pseudomorphic Al0.25Ga0.75As on GaAs(001), As atom (bonded to 1 Al at 2.43 Å and 3 Ga at 2.45 to 2.46 Å; 4.0 Å from the defect's centre; 4.9 Å into the Al0.25Ga0.75As from the interface) at Ga on As's site (charge 0; spin moment 2 μB; 4.9 Å into the Al0.25Ga0.75As from the interface) in a stack | r2SCAN ΔSCF on HSE06 geometries (remark: atoms' shifts narrowly missed their lab check; one small model of the interface; the alloy is an ordered stand-in; the mean of any spin-split line) | core-level As 3d binding-energy shift (relative to the same atom without the defect) -0.17 eV
α-Al$_2$O$_3$, Co$_{Al}$, spin state with total moment 3 μB for defect charge -1 and 2 μB for defect charge -2 | r2SCAN (remark: such values missed their lab check) | relaxation energy (charge -1, from the geometry of charge -2) 1.10 eV | Huang Rhys factor (charge -1, from the geometry of charge -2) 13 | effective phonon energy (charge -1, along the -1/-2 configuration coordinate) 72 meV | relaxation energy (charge -2, from the geometry of charge -1) 1.05 eV | Huang Rhys factor (charge -2, from the geometry of charge -1) 13 | effective phonon energy (charge -2, along the -1/-2 configuration coordinate) 69 meV